Simulation summary

According to PBE, InGaSb2 [P3m1] has a K0 of 40 GPa.
At the PET-OMat-S (machine-learned potential) level, the Nb-Mo-Cu-Al compound Nb3Mo3CuAl [Pmm2] shows a K0 of 175 GPa.
According to MACE-MPA-0 (machine-learned potential), magnesium cadmium zinc telluride (Mg2CdZn2Te5) [Imm2] has a K0 of 39 GPa.
At the MACE-MPA-0 (machine-learned potential) level, SnGe3Si2N8 [Pm] shows a K0 of 163 GPa.